Simulation summary

HfO₂ (polar orthorhombic, No. 29) doped with Gd on 12.5% of cation sites and F on 6.25% of anion sites, stress-free, one quasi-random Hf28Gd4O60F4 cell; PBEsol (remark: not checked against measurements); unit-cell dimension a: 5.265 angstrom; cell parameter b: 5.073 angstrom; c: 5.109 angstrom
Zn at the Σ5 (310)[001] symmetric tilt grain boundary in fcc Al, substituting for Al, 3.96 solute atoms per nm²; r²SCAN + Landauer transport (remark: this method missed its lab check on pure metals' clean boundaries; may not be converged); solute-induced increase in specific grain boundary resistance: 0.033 fΩ m²; specific resistance: 0.379 fΩ m²; mean probability of electron backscattering at the interface: 35.3 %; Landauer–Büttiker conductance per unit area: 0.9313 ×10¹⁵ S/m²
supported Mg_6 cluster on bare TiC(100), lowest heaped or upright form; r²SCAN+rVV10; closest Mg···Mg contact within the cluster: 2.86 angstrom; closest contact with a surface C atom: 2.16 angstrom; net spin magnetisation of the cluster by Hirshfeld partitioning: 0.4 μ_B; adhesion energy from a single-point free-cluster reference at the supported geometry (positive if bound): 7.45 eV
gallium phosphide (GaP), Ga interstitial, net spin 0 μB at charge +3 and 1 μB at charge +2; HISS (remark: such values missed their lab check); free-to-bound emission linewidth at 0 K (electron capture in charge state +3): 0.17 eV; 0 K emission peak width (FWHM) for capture of a VBM hole by the +2 charge state: 0.17 eV
ZrO₂:Tm (Pca2₁, 6.25% cation-site substitution, 1.56% of O sites vacant for charge balance), stress-free, one quasi-random Zr30Tm2O63 cell, lowest unconstrained path found for polarization reversal in 32 formula units; LDA (remark: not checked against measurements); ferroelectric switching energy barrier: 21.7 meV per formula unit
vacuum-separated HfO₂ (111) slab containing 10 cation planes and constructed from the non-centrosymmetric orthorhombic structure (space group Pca2_1), polar axis c, with 1 × (F⁻ added on the positive face and O replaced by F on the negative face) per 45 Å² cell; r²SCAN+rVV10 (remark: not checked against measurements; the k-mesh can miss a band edge); surface ionization energy at the positive end of the polarization: 7.61 eV; E_vac − E_VBM at the negative polar surface: 6.62 eV; electron affinity (positive polarization face): 3.27 eV; depth of the conduction band minimum below the vacuum level of the negative polar face: 2.28 eV; calculated energy gap (counting any surface states): 4.34 eV
rearranged, initially bare monoclinic ZrO₂(001) surface at an adsorbed HF coverage of 5.6 nm⁻², 1.07 nm² cell; r²SCAN+rVV10 (remark: a rebuilt layer, which a real surface needn't reach); vacuum level shift relative to the unmodified surface, referenced to the electrostatic potential deep in the slab: -0.65 eV
rock salt Zn0.67Mg0.33O with S on 4.17% of the anion sites, stress-free, one quasi-random Zn32Mg16O46S2 cell; r2SCAN (remark: not checked against measurements); unit-cell dimension a: 4.288 angstrom
amorphous In-Zn oxide (In:Zn = 5:1), O atom (bonded to 4 In; 2.95 Å from the defect) at an O vacancy holding one H (charge +1; as H on metal; the missing O was bonded to 2 In and 1 Zn; nearest metals Zn at 1.9 Å, In at 2.2 Å, In at 2.5 Å, Zn at 3.2 Å and In at 3.2 Å); r2SCAN (remark: such values missed their lab check; a learned potential made the glass); ¹⁷O quadrupolar coupling constant C_Q: 3.40 MHz; quadrupolar asymmetry parameter η_Q: 0.50
reaction cyclo[CH2CH2CH2CH2CH]* → cyclo[CH2CH2CH2CHCH]* + H* on Mo/N-terminated β-Mo2N(001); rev-vdW-DF2 (remark: not checked against measurements); ΔE of reaction with adsorbates at infinite separation: -0.41 eV
Si(100)-(2×1):H with one H per dimer atom, etch step (*Si)2(*SiH)Si• + CH3Cl(g) → (*Si)2(*SiH)SiCl + CH3(g) (the dangling bond taking Cl from CH3Cl), 1.18 nm² cell; r²SCAN+rVV10; difference in outward supercell dipole between the transition state and the starting surface (TS minus surface): 0.21 e Å; Hirshfeld charge of the reacting Si in the TS: 0.05 e; Hirshfeld charge of the reacting C in the TS: -0.08 e; Hirshfeld charge of the reacting Cl in the TS: -0.07 e; Δμ_⊥ per cell (outward positive, post-step minus pre-step surface, any gas product gone): -0.12 e Å
AbC CaB-derived PtSSe/PtSe₂ bilayer with the upper PtSSe layer translated by 7/12 of the long diagonal, Se-Pt-S from the bottom, sites lettered from the bottom, anions in capitals, strained to a common lattice, AbC AbC is at 1/3; r²SCAN+rVV10 (remark: not checked against measurements); ΔE_stack vs. AbC AbC: 16.37 meV per unit cell; interlayer separation measured between the facing planes of atoms: 3.221 angstrom; electrostatic potential jump from the vacuum below to the vacuum above: -713.2 mV
Al-site W at the commensurate RuAl(110)/TiN(111) heterointerface, Ti-terminated on the TiN side, one solute atom per 1.64 nm², matched at 13:21 surface cells, rotated by 11.3°, TiN strained by 1.7% and -1.2%; r2SCAN (remark: this method missed its lab check; an idealized interface, with no sites tried inside the TiN; the conductor would break within itself first); change in Griffith work of interfacial separation per solute atom (Rice-Wang, negative if embrittling), solute on the RuAl fracture surface: -0.24 eV; shift in the work of separation per unit interface area due to segregation, for cleavage leaving the solute on RuAl: -0.02 J m⁻²
wurtzite AlN (P63mc), Zn on Al's site next to Zr on Al's site, charge +1, spin 1/2, about Cs symmetry, nucleus: N with 3 Al at 1.90 Å and 1 Zn at 2.18 Å, with the most spin; HSE06; p-projected spin magnetization within the atom's PAW sphere: 0.404 electrons
niobium nitride (Nb₂N) (P-31m), Rh at an interstitial site; r2SCAN; partial charge on rhodium from Bader analysis: -1.08 e; μ(Rh): 0 μ_B; V_rel: 15.5 Å3; shortest Rh-Nb interatomic distance: 2.41 angstrom; shortest Rh-N interatomic distance: 2.62 angstrom
antipolar orthorhombic (Pbca) ZrO2 with uncompensated vacancies on 3.12% of the O sites, clamped to the polar phase's (001) plane at 0% biaxial strain, in its own lowest orientation, Zr32O62 cell; LDA (remark: not checked against measurements); calculated energy gap (counting any defect levels): 0.94 eV
zinc telluride (ZnTe), substitutional Sn on the Zn site, neutral, Sn relaxed off the site, like an interstitial beside a vacancy, 1e20 defects/cm³; HSE06 (partly with r²SCAN force constants) + T-matrix and Boltzmann transport (remark: the same calculation in r2SCAN missed its lab check); average inverse relaxation time for phonon-defect scattering at 0.5 THz (force-constant change ΔK only): 0.40 ns⁻¹; average inverse relaxation time for phonon-defect scattering at 1 THz (force-constant change ΔK only): 15 ns⁻¹; average inverse relaxation time for phonon-defect scattering at 1.5 THz (force-constant change ΔK only): 77 ns⁻¹; average inverse relaxation time for phonon-defect scattering at 2 THz (force-constant change ΔK only): 85 ns⁻¹
titanium nitride (TiN) (Fm-3m), ordered alloy with niobium at a site fraction x = 1/8 on the titanium sublattice, neutral Ti7NbN8 cell of symmetry Fm-3m, in tension along [100], other stresses relaxed; r2SCAN; [010] lateral strain at a longitudinal tensile strain of 13.6%: -1.9 %; [010] lateral strain at a longitudinal tensile strain of 15%: -2.2 %; [010] lateral strain at a longitudinal tensile strain of 17.5%: -2.5 %
α-cristobalite SiO2(101) with 4.9 single silanols per nm², band of the Si-O stretch of OH bonded to Hf and Si (one mode per cell) at the reacting site after the step Ta-O-H* + HfCl4 → Ta-O-HfCl3* + HCl (earlier: TaCl5 binds at O-H and loses Cl as HCl, then H2O replaces the grafted group's Cl with OH, releasing HCl (four times)), 1.6 nm² cell; PBEsol (remark: the product may have lower forms); avg. bond length (stretching bonds): 1.667 angstrom
SiH₂Cl on the Si-terminated tetragonal WSi₂(112) surface at an initial Cl coverage of 8.0 atoms/nm², 1.24 nm² cell; rev-vdW-DF2 (remark: the surface itself rearranges; the layer rearranges into a higher form than its reference, and a lower one may exist; the layer has a lower arrangement that the search missed; may include a further rebuilding of the surface); Bader charge on the adsorbate (net): 0.17 e; ΔWF on adsorption: -0.23 eV; highest adsorbate normal-mode frequency (harmonic approximation): 2180 1/cm
interstitial carbon near the 4H-SiC(0001)/Al₂O₃ interface, 0.7 Å into the amorphous Al2O3 from interface 1, the Si face, (0001), of 4H-SiC against Al2O3, bonded to 1 C + 3 Si at charge +2, bonded to 4 Si at charge -2, Fermi level at the VBM of 4H-SiC, against graphite; r2SCAN (remark: one site in one model; the defect moves or rebonds away from this site; not checked against measurements); E^f (q = 0): 4.87 eV
oxygen vacancy (V_O) close to the interface between amorphous Al₂O₃ and amorphous SiO₂, 6.1 Å into the amorphous SiO2 from interface 1, total charge 0, reaction: among the atoms of Si-Si + a free H atom, a step that forms Si-H; HSE06 + transition-state theory with a kT/h prefactor (remark: one path at one site in one model; a more direct path may be much lower; not checked against measurements); log10(k_rev/s⁻¹) with zero-point energy correction at 125 °C: -28.1; log10(k_rev/s⁻¹) with zero-point energy correction at 400 °C: -11.1
SiO₂ on the (110) surface of Si₀.₇₅Ge₀.₂₅ constrained in plane to the silicon lattice, Si atom (bonded to 3 O at 1.62 to 1.63 Å and 1 Si at 2.55 Å; 1.3 Å from the defect's centre; 5.3 Å into the amorphous SiO2 from the other interface) at an O vacancy (charge 0; 5.5 Å into the amorphous SiO2 from the interface) in a stack; r²SCAN ΔSCF on HSE06 geometries (remark: atoms' shifts narrowly missed their lab check; one small model of the interface; the frozen core made Si's shifts 12% too large in test molecules; includes this model's interface dipole); ΔBE(Si 2p) vs. the interior average of defect-free Si₀.₇₅Ge₀.₂₅: 3.57 eV
a-SiO_x with x = 1.75 (simulation cell: Si₄₀O₇₀), one N2 molecule, at one cell's lowest site, centred 3.17 Å from the nearest atom of the undisturbed glass, closest contact N to O 3.17 Å, at rest; r²SCAN+rVV10 (remark: the glass is a bond-switching model); highest harmonic vibrational wavenumber of the guest in the rigid glass: 2490 1/cm; guest harm. vib. freq. (2nd highest, glass fixed): 110 1/cm; 3rd largest harmonic wavenumber of the guest species with the host immobilized: 110 1/cm; 4th highest guest harmonic frequency in the frozen-host approximation: 60 1/cm; 5th highest guest harmonic frequency in the frozen-host approximation: 50 1/cm; 6th highest guest harmonic frequency in the frozen-host approximation: 40 1/cm